DFT results

A neutral As vacancy defect (4-fold site) in As3GePd4Sr2 [P-4m2, No. 115] (30 atoms per supercell) was studied in PBEsol (remark: doubtful: it relaxed to a cell whose proportions differ from the given one's by over 8%), where its density of states within about 0.4 eV of the Fermi level equals 0.539 states/eV per atom.

Within LDA, the (110) surface of MgY2Ag [P4/mmm] (13.0 Å film) (remark: doubtful: it includes the strain energy of another functional's geometry) is found to have a surface energy of 1.1 J/m2.

a Ca2Fe2Ge2N(010) slab [C2/m, No. 12] (7.9-Å-thick slab) was studied in r2SCAN+rVV10, where its work function equals 3.9 eV.

Within r2SCAN, the (010) surface of Ag7Cu2 [P-1] (9.6 Å film) (remark: doubtful) is found to have a density of states within about 0.2 eV of the Fermi level of 0.317 states/eV per atom.